Simulation summary

compound	space group	theory	remark	energy relative to the composition-weighted average of Cs2AgInCl6 and Cs2AgInF6 in their Fm-3m forms [meV/atom]
Cs2AgInCl2F4	I4/mmm	LDA	doubtful: it includes the strain energy of another functional's geometry	49.80